DFT results

Ni15PdSb4 (P4/mmm) by r2SCAN → site-projected magnetic moment of Pd 0.16 μB